* NbHf$_{2}$TiC$_{4}$ (C2/m, no. 12): DFT-PBEsol formation enthalpy -0.90 eV per atom
* InSb, (10-10) film, about 12 Å thick, with Bi for the outermost Sb: PBE+D3 valence band maximum below the vacuum level 4.06 eV